[r2SCAN meta-GGA] PrY3S6 [P21/m], temperature: 300 K: median free path (heat carriers) = 35 nm, median speed (heat carriers) = 2.6 km/s, median lifetime (heat carriers) = 14 ps
[r2SCAN meta-GGA] Al(SeO4)F [C2/c], at 300 K: lattice thermal conductivity within one 100 nm grain (a) = 4.8 W/(m K), lattice thermal conductivity within one 100 nm grain (b) = 4.8 W/(m K), lattice thermal conductivity within one 100 nm grain (c) = 5.0 W/(m K)
[r2SCAN+U] MgVSi2O6 [C2/c], at 600 K: lattice thermal conductivity = 4.7 W/(m K), isotopically pure lattice thermal conductivity = 4.8 W/(m K), lattice thermal conductivity in 100 nm grains = 3.9 W/(m K), lattice thermal diffusivity = 1.5 mm²/s, isochoric heat capacity = 3.26 MJ/(m³ K), heat capacity weighted anharmonic linewidth percent of frequency = 2.9
[r2SCAN+SOC] elpasolite Cs2NaBiF6, hole transport (remark: The holes are so heavy that they may hop rather than move in bands, which the calculation assumes): Seebeck coefficient at 300 K (doping 1e+18 per cm³) = 805 μV/K, Seebeck coefficient at 300 K (doping 1e+19 per cm³) = 606 μV/K, Seebeck coefficient at 300 K (doping 1e+20 per cm³) = 408 μV/K, Seebeck coefficient at 300 K (doping 1e+21 per cm³) = 205 μV/K
[HSE06+SOC] Mg3WO6 [R-3], n-type carriers: Seebeck coefficient at 900 K (doping 1e+18 per cm³) = -844 μV/K, Seebeck coefficient at 900 K (doping 1e+19 per cm³) = -645 μV/K, Seebeck coefficient at 900 K (doping 1e+20 per cm³) = -447 μV/K, Seebeck coefficient at 900 K (doping 1e+21 per cm³) = -247 μV/K
[r2SCAN+rVV10 and r2SCAN] PuBr3-type dysprosium trichloride: strongest infrared line = 164 cm-1, strongest infrared line's intensity = 264 km/mol, total infrared intensity = 642 km/mol, highest polar longitudinal frequency = 284 cm-1
[r2SCAN meta-GGA] Ag2TiTeO6 [R3]: mean phonon frequency (Ag) = 78 cm-1, mean phonon frequency (Ti) = 310 cm-1, mean phonon frequency (Te) = 239 cm-1, mean phonon frequency (O) = 436 cm-1
[r2SCAN meta-GGA] Hf2FePtSb2 [I-42d]: mean on site force constant (Hf) = 202 N/m, mean on site force constant (Fe) = 193 N/m, mean on site force constant (Pt) = 198 N/m, mean on site force constant (Sb) = 190 N/m